Within PBEsol, the Sn_Ga defect in AlGaMgO₄ (space group C2/m, No. 12) (1 out of 6) (remark: doubtful) is found to have a total spin magnetic moment of the cell of 0.330 μ_B and a max. atomic spin moment ms of 0.056 μ_B. Within r²SCAN, the neutral Va_Hf defect (site 2 of 3) in C₇Hf₆Nb (space group R-3m, No. 166) (42-site supercell) is found to have an average nearest-neighbor outward relaxation at the defect site of 0.122 angstrom and a displacement d_max of the most displaced host atom of 0.126 angstrom. CuMgP₂Y (space group P3m1, No. 156) was studied in PBEsol, where its enthalpy of formation equals -0.94 eV atom⁻¹. Within r²SCAN, the Se_Sb defect (13-fold site) in Fe₃Sb₂Ti₂ (space group R3m, No. 160) (1 out of 8) is found to have a substitution energy E_sub of 0.71 eV.